{"formula": "tristrontium dibismuthide", "sg": "R-3c", "case": "(10-11) facet, slab thickness = 10.4 Å", "xc": "PBEsol", "IP [eV]": 3.42}
{"formula": "MgAs2O6", "sg": "P-31m", "case": "(11-20) facet, slab thickness = 7.2 Å", "xc": "LDA", "IP [eV]": 7.80}
{"formula": "ordered Sn0.8Ge0.2Te", "sg": "I4", "case": "(100) facet, slab thickness = 14.7 Å", "xc": "r²SCAN+SOC", "IP [eV]": 4.42}
{"formula": "PtTe", "case": "(101)-oriented slab, t ≈ 14 Å, outermost Te atoms replaced with O", "xc": "HSE06", "IP [eV]": 5.72}
{"formula": "NaBeP", "sg": "P4/nmm", "case": "(100) facet, slab thickness = 13.1 Å", "xc": "r²SCAN+D4", "IP [eV]": 3.80}
{"formula": "BaYNO", "sg": "Pca2_1", "case": "(100) facet, slab thickness = 3.6 Å", "xc": "HSE06", "IP [eV]": 2.97}
{"formula": "indium monosulfide", "case": "atomically thin sheet", "xc": "PBE0@PBE", "IP [eV]": 7.19}
{"formula": "LiAuH2", "sg": "R-3m", "case": "(11-20) facet, slab thickness = 11.0 Å", "xc": "optB86b-vdW", "IP [eV]": 5.04}
{"formula": "ScPoBr", "sg": "Pmmn", "case": "atomically thin sheet, 2 layers thick", "xc": "LDA", "IP [eV]": 4.92}
{"formula": "actinium oxybromide", "sg": "P4/nmm", "case": "(101) facet, slab thickness = 11.1 Å", "xc": "PBEsol", "IP [eV]": 4.20}
{"formula": "MgBiS2Br", "sg": "C2/m", "case": "(100) facet, slab thickness = 6.3 Å", "xc": "PBEsol", "IP [eV]": 5.24}
{"formula": "Pb2CdO2Cl2", "sg": "C2/m", "case": "atomically thin sheet, 2 layers thick", "xc": "TM", "IP [eV]": 5.78}
{"formula": "Zn3SSeTe", "sg": "Imm2", "case": "(100) surface, 6.0 Å film", "xc": "r2SCAN", "IP [eV]": 5.49}
{"formula": "RbAu2AsS4", "sg": "I222", "case": "(001) facet, slab thickness = 8.6 Å", "xc": "HSE06", "IP [eV]": 6.30}
{"formula": "SnGeS3", "sg": "P21/c", "case": "sheet, 1 layer", "xc": "LDA", "IP [eV]": 5.74}
{"formula": "MgCuAs", "case": "(11-20)-oriented slab, ca. 8 Å thick, in the ordered crystal's own setting", "xc": "r2SCAN", "IP [eV]": 4.47}
{"formula": "Zr2TiS4Se2", "sg": "Cm", "case": "atomically thin sheet, 2 layers thick", "xc": "optB88-vdW", "IP [eV]": 6.11}
{"formula": "RbSbF3Br", "sg": "P-1", "case": "(010) facet, slab thickness = 20.4 Å", "xc": "HISS", "IP [eV]": 6.95}
{"formula": "HfZrSe3Te", "sg": "C2/m", "case": "sheet, 1 layer", "xc": "HISS", "IP [eV]": 5.93}
{"formula": "FrRbMnF6", "sg": "F-43m", "case": "(110) facet, slab thickness = 12.5 Å", "xc": "HISS", "IP [eV]": 10.27}
{"formula": "barium chromate", "sg": "Cmcm", "case": "(001) facet, slab thickness = 15.9 Å", "xc": "r2SCAN", "IP [eV]": 7.15}
{"formula": "ZnBi2F12", "case": "neutral bismuth vacancy in a sheet, 30-atom supercell", "xc": "LDA", "remark": "doubtful", "IP [eV]": 10.07}
{"formula": "CeIrSb", "sg": "Pnma", "case": "(010) surface, 6.8 Å film", "xc": "PBEsol", "IP [eV]": 3.63}
{"formula": "Rb2PBr5", "sg": "I4mm", "case": "(100) facet, slab thickness = 11.6 Å", "xc": "r2SCAN", "IP [eV]": 5.92}